DFT results

| crystal | space group | case | theory | net spin moment of the cell [μB] | largest spin moment on one atom [μB] |
|---|---|---|---|---|---|
| Br4 Cs2 F2 Ir1 | C2/m, no. 12 | Bi atom occupying an Ir lattice site, 1 of 4 replaced | vdW-DF2 | 4 | 0.818 |